{"formula": "BP", "sg": "F-43m", "case": "interstitial Cu at the coherent twin boundary on (111), a rotation twin, charge +1, relative to its lowest site in the bulk on the polar fault's lower-energy side", "xc": "r2SCAN (VASP)", "remark": "not checked against measurements; uncertain by about 0.005 eV from the potential step across the fault", "relative defect energy ΔE at a site neighbouring 3 B, 0.4 Å from the fault mid-plane on the anion-face side [eV]": 0.134, "E_site (2.3 Å from the fault midplane toward the cation face, neighbors: 4 B) [eV]": 0.037, "E_site (2.3 Å from the fault midplane toward the anion face, neighbors: 4 P + 6 B) [eV]": 0.835, "E_site (3.0 Å from the fault midplane toward the cation face, neighbors: 4 P + 6 B) [eV]": 0.840, "relative defect energy ΔE at a site neighbouring 4 B, 3.0 Å from the fault mid-plane on the anion-face side [eV]": -0.001, "E_site (4.9 Å from the fault midplane toward the cation face, neighbors: 4 B) [eV]": 0.049}